{"compound": "pristine Co(0001)", "system": "W atom (bonded to 6 F, and to Co of the surface) of intact adsorbed WF6, adsorbate coverage of 1.19 per nm²", "method": "r2SCAN+rVV10", "remark": "partly dissociated, with a bond stretched by over 18%", "shortest bond length W-F [Å]": 1.87, "longest bond length W-F [Å]": 2.22, "bond length W-Co (to the surface) [Å]": 2.34, "height above the adsorbate-free surface's top heavy atom [Å]": 2.1}
{"compound": "CH3C(CH2)NH2 on Co/Si-terminated CoSi2(110)", "method": "detailed balance with unit sticking on rev-vdW-DF2", "remark": "this method missed its lab check on binding energies", "log10 of the desorption rate constant in s⁻¹ (200 °C)": 1.8, "log10 of the desorption rate constant in s⁻¹ (300 °C)": 4.8, "log10 of the desorption rate constant in s⁻¹ (400 °C)": 6.8}
{"compound": "As2Se3 (amorphous)", "system": "one He atom, at the bottleneck of one simulation cell, centered 2.08 Å from the nearest atom of the unperturbed glass, shortest guest–host contact He···Se 2.61 Å", "method": "r2SCAN on r2SCAN+rVV10 geometries", "remark": "not checked against measurements; a learned potential made the glass; a lower path may be missing", "barrier to permeation (highest point of the easiest path through the glass, relative to the free gas) [eV]": 0.56, "barrier to diffusion (highest point of the easiest path through the glass, relative to the lowest site) [eV]": 0.49}
{"compound": "Ir(111), with a quarter layer of O in fcc hollows (2×2)", "system": "Cl atom (bonded to W; Cl-W 2.30 Å) of intact adsorbed WOCl4, coverage 0.98 per nm²", "method": "PBEsol ΔSCF on r2SCAN+rVV10 geometries", "remark": "its lab check passed, but had no case like this; partly dissociated, with a bond stretched by over 18%; at best metastable, as a reacted form is lower; a bond of the surface opens", "core-level Cl 2p3/2 binding energy (from the Fermi level, calibrated to one measured line) [eV]": 197.75}
{"compound": "aqueous H2O2/NH3 oxidation of the corner SiF-Si bond on an H-terminated Si10 cage representing Si(111)", "system": "3 additional explicit water molecules, 1 M preassociated etchant, stepwise oxidation", "method": "LC-ωPBE-D3(BJ)/SMD//B3LYP-D4", "remark": "this method missed its lab check", "Gibbs energy barrier at 25 °C (largest rise from the reactants or any minimum reached first) [kJ/mol]": 55.4, "log10 of the Eyring rate per bond in s⁻¹ (25 °C, 1 mol/L of preassociated etchant)": 3.1}
{"compound": "non-crystalline Ga-Zn oxide of metal composition Ga:Zn = 1:2", "system": "10 O atoms (those within 4 Å of the defect) at an O vacancy (charge 0; the missing O was bonded to 3 Ga; nearest metals Ga at 1.4 Å, Ga at 1.7 Å, Ga at 2.4 Å, Zn at 3.4 Å and Zn at 3.7 Å)", "method": "r2SCAN", "remark": "not checked against measurements; a learned potential made the glass; includes a lasting rearrangement of the glass", "mean initial-state O 1s binding-energy shift (relative to the same atoms without the defect) [eV]": -0.15}
{"compound": "3C-SiC", "space_group": "F-43m", "system": "C on Si's site next to C on Si's site, 3C polytype, charge +1, spin 1/2, about Cs symmetry, nucleus: C with 1 C at 1.67 Å and 3 Si at 1.92 to 1.93 Å, 2.53 Å from the atom with the most spin", "method": "r2SCAN on HSE06 geometries", "remark": "in a test radical the isotropic part was over 25% off the all-electron value", "isotropic ¹³C hyperfine coupling a [MHz]": 51.2, "axial ¹³C hyperfine coupling b (A∥ = a + 2b) [MHz]": 5.79}
{"compound": "non-crystalline In-Zn oxide of metal composition In:Zn = 1:2", "system": "Zn atom (neighbours O at 1.94, 1.96 and 2.01 Å; H at 1.66 Å; nearest metal Zn at 2.58 Å; 1.66 Å from the defect) at interstitial H (charge -1; as H on metal; nearest metals Zn at 1.7 Å, Zn at 1.7 Å, Zn at 2.6 Å, Zn at 2.7 Å and Zn at 2.9 Å)", "method": "HSE06 ΔSCF on r2SCAN geometries", "remark": "not checked against measurements; a learned potential made the glass; usually not the lowest form at this charge; includes a lasting rearrangement of the glass; without the cell's charged background, about 0.2 eV higher per unit of positive charge", "core-level Zn 2p binding-energy shift (relative to its element's mean in the defect-free film) [eV]": 0.14}
{"compound": "NbI5···(CH3)2NNH2 reactant complex on the gas-phase protonolysis pathway to Nb(CH3N(CH3)NH)I4 + HI", "system": "singlet state", "method": "PW6B95-D3(BJ)//ωB97X-D3(BJ)", "remark": "not checked against measurements", "enthalpy at 298 K relative to the separated reactants [kJ/mol]": -90.1}
{"compound": "interstitial H atom near the interface of an Al2O3 layer on Si(001)", "system": "0.0 Å into the amorphous Al2O3 from interface 2, the lower (001) face of Si against Al2O3, bonded to 1 Si at charge +1, bonded to 1 Si at charge -1", "method": "HSE06", "remark": "one site in one model", "net spin moment (charge state -1) [μB]": 0.00, "length of the H atom's shortest bond, to Si (charge state -1) [Å]": 1.503, "intrinsic atomic orbital (IAO) charge of the H atom (charge state -1) [e]": -0.17}
{"compound": "CdTe (F-43m) with Cu on 3.12% of the Cd sites (4.5×10²⁰ cm⁻³)", "system": "periodic array of neutral dopants, at the undoped r2SCAN+rVV10 lattice, no spin-orbit coupling", "method": "TASK on r2SCAN geometries", "remark": "not checked against measurements; the mass is rough, as the band is strongly mixed", "band velocity relative to the undoped band's (corrected for the array's band folding, at the Fermi surface)": 0.87}
{"compound": "homogeneous gas-phase protolytic reaction between RhCl3F3 and HCl producing RhCl4F2 and HF", "method": "r2SCAN-D4//ωB97X-D3(BJ)", "remark": "the same calculation in ωB97M-V missed its lab check on transition metals' reaction enthalpies; a ground state's spin is unsure; a species has a lower, rearranged form", "reaction enthalpy at 298 K [kJ/mol]": -22.3}